Simulation summary

formula	symmetry	system	method	remark	result
niggliite (PtSn)	-	+0.75% biaxial strain parallel to (0001)	r2SCAN meta-GGA	-	N(E) within ~0.2 eV of E$_F$ 0.351 states/eV per atom; average electron speed at the Fermi level 10.31 10⁵ m/s; strain energy E$_s$ 1.993 meV atom⁻¹; mean biaxial stress (tension positive) 1.952 GPa
cubic Mn$_3$Pb	Fm-3m, cubic	-	r2SCAN meta-GGA	not the ground state	calculated density 8.684 g/cm^3; nearest-neighbor distance averaged over all atoms 2.848 Å; a 6.577 Å; average distance from the Pb site to its 8 nearest neighbors 2.848 Å